Simulation summary

amorphous InGaZnO4 of low density (5.53 g/cm³), Ga atom (bonded to 4 O at 1.83 to 1.90 Å) (the 4th highest in coupling of 4 such), defect-free, quenched sample 2 by HSE06 on r2SCAN geometries (remark: such values missed their lab check; a learned potential made the glass) → quadrupole coupling C_Q of ⁷¹Ga -18.5 MHz